Within r2SCAN, Cd substituting for Zn at a c-type threading screw dislocation (TSD) in zinc monoxide in P6<sub>3</sub>mc, no. 186 (b = [0001], line direction [0001], lowest-energy core found, one defect every 10.4 Å along the line) is found to have a nearest-neighbour distance of Cd in the bulk, charge state 0 of 2.16 Å, a net charge on the cadmium atom from Löwdin population analysis, for the bulk defect with total charge 0 of 1.44 e and a relaxation volume Ω<sub>rel</sub> in the bulk for charge state 0 of 7.5 Å³.